Simulation summary

triclinic LiCrVP₄O₁₄ [P1]
functional: r²SCAN+U
density of states effective mass for electrons: 7.0 m_0
N_c at room temperature: 4.6e+20 cm⁻³
CB1–CB2 separation within the CBM spin channel: 0.16 eV
ΔE from CBM to opposite-spin CBM: 0.87 eV
hole effective mass: 8.7 m_0
hole DOS mass m_dh: 7.6 m_0

triclinic C₁₈H₁₄ClN₃O₃ [P1̄]
functional: r²SCAN+rVV10
density of states effective mass for electrons: 6.1 m_0
N_c at room temperature: 3.7e+20 cm⁻³
E_CB2 − E_CB1: 0.15 eV
hole effective mass: 17 m_0
hole DOS mass m_dh: 9.3 m_0
effective density of states in the valence band at room temperature: 7.1e+20 cm⁻³

monoclinic VZnF₆ [C2/m]
functional: r²SCAN+U
density of states effective mass for electrons: 21 m_0
N_c at room temperature: 2.3e+21 cm⁻³
CB1–CB2 separation within the CBM spin channel: 0.00 eV
ΔE from CBM to opposite-spin CBM: 0.73 eV
hole effective mass: 21 m_0
hole DOS mass m_dh: 19 m_0

MnSnO4 [I41md]
functional: r²SCAN+U
density of states effective mass for electrons: 2.8 m_0
N_c at room temperature: 1.2e+20 cm⁻³
CB1–CB2 separation within the CBM spin channel: 0.17 eV
hole effective mass: 1.7 m_0
hole DOS mass m_dh: 1.6 m_0
effective density of states in the valence band at room temperature: 5.2e+19 cm⁻³

cubic WBe₄O₇ [F4̄3m]
functional: r²SCAN
density of states effective mass for electrons: 5.1 m_0
N_c at room temperature: 2.9e+20 cm⁻³
E_CB2 − E_CB1: 0.00 eV
hole effective mass: 2.8 m_0
hole DOS mass m_dh: 6.5 m_0
effective density of states in the valence band at room temperature: 4.1e+20 cm⁻³

rhombohedral Dy₆SeO₁₂ [R3̄]
functional: r²SCAN
density of states effective mass for electrons: 0.96 m_0
N_c at room temperature: 2.4e+19 cm⁻³
E_CB2 − E_CB1: 2.76 eV
hole effective mass: 3.7 m_0
hole DOS mass m_dh: 10 m_0
effective density of states in the valence band at room temperature: 8.4e+20 cm⁻³

triclinic HgLaRb₂F₈ [P1̄]
functional: r²SCAN
density of states effective mass for electrons: 12 m_0
N_c at room temperature: 1e+21 cm⁻³
CB1–CB2 separation within the CBM spin channel: 3.86 eV
ΔE from CBM to opposite-spin CBM: 3.68 eV
hole effective mass: 38 m_0
hole DOS mass m_dh: 11 m_0

heidornite (Na₂Ca₃B₅O₁₈S₂H₂Cl)
functional: r²SCAN
density of states effective mass for electrons: 0.56 m_0
N_c at room temperature: 1.1e+19 cm⁻³
E_CB2 − E_CB1: 0.22 eV
hole effective mass: 34 m_0
hole DOS mass m_dh: 17 m_0
effective density of states in the valence band at room temperature: 1.7e+21 cm⁻³

tetragonal NaRa₄CuO₁₀C₂ [I4̄2m]
functional: r²SCAN
density of states effective mass for electrons: 2.9 m_0
N_c at room temperature: 1.3e+20 cm⁻³
E_CB2 − E_CB1: 3.49 eV
hole effective mass: 2.8 m_0
hole DOS mass m_dh: 4.6 m_0
effective density of states in the valence band at room temperature: 2.5e+20 cm⁻³

monoclinic CoCa₃O₆ [C2]
functional: r²SCAN+U
density of states effective mass for electrons: 7.5 m_0
N_c at room temperature: 5.2e+20 cm⁻³
CB1–CB2 separation within the CBM spin channel: 0.00 eV
ΔE from CBM to opposite-spin CBM: 0.80 eV
hole effective mass: 12 m_0
hole DOS mass m_dh: 6.4 m_0

monoclinic YNd₂Na₃S₆ [C2/m]
functional: r²SCAN
density of states effective mass for electrons: 1.4 m_0
N_c at room temperature: 4e+19 cm⁻³
E_CB2 − E_CB1: 0.38 eV
hole effective mass: 1.4 m_0
hole DOS mass m_dh: 4.5 m_0
effective density of states in the valence band at room temperature: 2.4e+20 cm⁻³

orthorhombic Np₂MnLiO₈ [Cmmm]
functional: r²SCAN
density of states effective mass for electrons: 6.1 m_0
N_c at room temperature: 3.8e+20 cm⁻³
CB1–CB2 separation within the CBM spin channel: 0.34 eV
hole effective mass: 5.9 m_0
hole DOS mass m_dh: 15 m_0
effective density of states in the valence band at room temperature: 1.4e+21 cm⁻³

monoclinic TaMnSrO₅ [C2/c]
functional: r²SCAN+U
density of states effective mass for electrons: 8.4 m_0
N_c at room temperature: 6.1e+20 cm⁻³
CB1–CB2 separation within the CBM spin channel: 1.90 eV
hole effective mass: 4.1 m_0
hole DOS mass m_dh: 5.7 m_0
effective density of states in the valence band at room temperature: 3.4e+20 cm⁻³

orthorhombic ZnCs₂S₂ [Ibam]
functional: r²SCAN+rVV10
density of states effective mass for electrons: 0.29 m_0
N_c at room temperature: 4e+18 cm⁻³
E_CB2 − E_CB1: 0.83 eV
hole effective mass: 2.9 m_0
hole DOS mass m_dh: 6.3 m_0
effective density of states in the valence band at room temperature: 3.9e+20 cm⁻³

rhombohedral La₂PbBr₂ [R3̄m]
functional: r²SCAN+rVV10
density of states effective mass for electrons: 1.5 m_0
N_c at room temperature: 4.6e+19 cm⁻³
E_CB2 − E_CB1: 1.11 eV
hole effective mass: 1.4 m_0
hole DOS mass m_dh: 2.9 m_0
effective density of states in the valence band at room temperature: 1.2e+20 cm⁻³

cubic PdPbRb₂F₆ [Fm3̄m]
functional: r²SCAN
density of states effective mass for electrons: 19 m_0
N_c at room temperature: 2.1e+21 cm⁻³
CB1–CB2 separation within the CBM spin channel: 0.00 eV
hole effective mass: 0.86 m_0
hole DOS mass m_dh: 1.7 m_0
effective density of states in the valence band at room temperature: 5.8e+19 cm⁻³

orthorhombic Na₂PO₂N [Cmc2₁]
functional: r²SCAN
density of states effective mass for electrons: 0.51 m_0
N_c at room temperature: 9.3e+18 cm⁻³
E_CB2 − E_CB1: 3.02 eV
hole effective mass: 8.0 m_0
hole DOS mass m_dh: 11 m_0
effective density of states in the valence band at room temperature: 8.9e+20 cm⁻³

trigonal lithium calcium orthophosphate [P31c]
functional: r²SCAN
density of states effective mass for electrons: 0.60 m_0
N_c at room temperature: 1.2e+19 cm⁻³
E_CB2 − E_CB1: 0.77 eV
hole effective mass: 4.3 m_0
hole DOS mass m_dh: 6.3 m_0
effective density of states in the valence band at room temperature: 4e+20 cm⁻³

triclinic CuPbCa₂F₈ [P1̄]
functional: r²SCAN
density of states effective mass for electrons: 9.3 m_0
N_c at room temperature: 7.1e+20 cm⁻³
CB1–CB2 separation within the CBM spin channel: 3.14 eV
ΔE from CBM to opposite-spin CBM: 3.08 eV
hole effective mass: 3.1 m_0
hole DOS mass m_dh: 2.6 m_0

triclinic VLaON₂ [P1]
functional: r²SCAN
density of states effective mass for electrons: 2.8 m_0
N_c at room temperature: 1.2e+20 cm⁻³
E_CB2 − E_CB1: 0.25 eV
hole effective mass: 1.3 m_0
hole DOS mass m_dh: 1.9 m_0
effective density of states in the valence band at room temperature: 6.4e+19 cm⁻³

orthorhombic GeSeBr₂ [Pnna]
functional: r²SCAN+rVV10
density of states effective mass for electrons: 0.64 m_0
N_c at room temperature: 1.3e+19 cm⁻³
E_CB2 − E_CB1: 0.00 eV
hole effective mass: 2.8 m_0
hole DOS mass m_dh: 5.0 m_0
effective density of states in the valence band at room temperature: 2.8e+20 cm⁻³

trigonal Cs₃HI₂ [P3̄m1]
functional: r²SCAN+rVV10
density of states effective mass for electrons: 0.52 m_0
N_c at room temperature: 9.4e+18 cm⁻³
E_CB2 − E_CB1: 0.68 eV
hole effective mass: 21 m_0
hole DOS mass m_dh: 20 m_0
effective density of states in the valence band at room temperature: 2.3e+21 cm⁻³

monoclinic LaKCs₂Br₆ [P2₁/c]
functional: r²SCAN+rVV10
density of states effective mass for electrons: 34 m_0
N_c at room temperature: 4.9e+21 cm⁻³
E_CB2 − E_CB1: 0.00 eV
hole effective mass: 19 m_0
hole DOS mass m_dh: 14 m_0
effective density of states in the valence band at room temperature: 1.3e+21 cm⁻³

monoclinic Bi₂Cs₄O₅ [Cm]
functional: r²SCAN+rVV10
density of states effective mass for electrons: 3.4 m_0
N_c at room temperature: 1.6e+20 cm⁻³
E_CB2 − E_CB1: 0.31 eV
hole effective mass: 7.8 m_0
hole DOS mass m_dh: 12 m_0
effective density of states in the valence band at room temperature: 1e+21 cm⁻³

CrSnO4 [C2/m]
functional: r²SCAN+U
density of states effective mass for electrons: 2.3 m_0
N_c at room temperature: 8.5e+19 cm⁻³
CB1–CB2 separation within the CBM spin channel: 2.16 eV
ΔE from CBM to opposite-spin CBM: 2.06 eV
hole effective mass: 1.4 m_0
hole DOS mass m_dh: 1.5 m_0

rhombohedral MnMgLi₂Br₆ [R3]
functional: r²SCAN+U
density of states effective mass for electrons: 2.8 m_0
N_c at room temperature: 1.2e+20 cm⁻³
CB1–CB2 separation within the CBM spin channel: 0.03 eV
hole effective mass: 7.6 m_0
hole DOS mass m_dh: 12 m_0
effective density of states in the valence band at room temperature: 1e+21 cm⁻³

In2SnBr6 [R3]
functional: r²SCAN+rVV10
density of states effective mass for electrons: 0.80 m_0
N_c at room temperature: 1.8e+19 cm⁻³
E_CB2 − E_CB1: 1.45 eV
hole effective mass: 2.4 m_0
hole DOS mass m_dh: 5.6 m_0
effective density of states in the valence band at room temperature: 3.4e+20 cm⁻³

orthorhombic KN₃H₈ [C222₁]
functional: r²SCAN+rVV10
density of states effective mass for electrons: 0.47 m_0
N_c at room temperature: 8.2e+18 cm⁻³
E_CB2 − E_CB1: 2.82 eV
hole effective mass: 5.1 m_0
hole DOS mass m_dh: 10 m_0
effective density of states in the valence band at room temperature: 8.3e+20 cm⁻³

orthorhombic C₄H₁₆Br₆N₂Sn [Pnnm]
functional: r²SCAN+rVV10
density of states effective mass for electrons: 0.88 m_0
N_c at room temperature: 2.1e+19 cm⁻³
E_CB2 − E_CB1: 0.15 eV
hole effective mass: 1.8 m_0
hole DOS mass m_dh: 4.4 m_0
effective density of states in the valence band at room temperature: 2.3e+20 cm⁻³

orthorhombic TiRb₂Br₅ [Pmmm]
functional: r²SCAN+U+rVV10
density of states effective mass for electrons: 8.7 m_0
N_c at room temperature: 6.4e+20 cm⁻³
CB1–CB2 separation within the CBM spin channel: 0.01 eV
hole effective mass: 16 m_0
hole DOS mass m_dh: 10 m_0
effective density of states in the valence band at room temperature: 8.3e+20 cm⁻³

monoclinic C₄H₂N₂O₂STl₂ [P2₁/c]
functional: r²SCAN+rVV10
density of states effective mass for electrons: 0.94 m_0
N_c at room temperature: 2.3e+19 cm⁻³
E_CB2 − E_CB1: 0.13 eV
hole effective mass: 3.8 m_0
hole DOS mass m_dh: 5.7 m_0
effective density of states in the valence band at room temperature: 3.5e+20 cm⁻³

triclinic CoBaP₂O₇ [P1̄]
functional: r²SCAN+U
density of states effective mass for electrons: 24 m_0
N_c at room temperature: 3e+21 cm⁻³
CB1–CB2 separation within the CBM spin channel: 0.06 eV
hole DOS mass m_dh: 14 m_0
effective density of states in the valence band at room temperature: 1.3e+21 cm⁻³
VB1–VB2 splitting in the spin channel of the VBM: 0.06 eV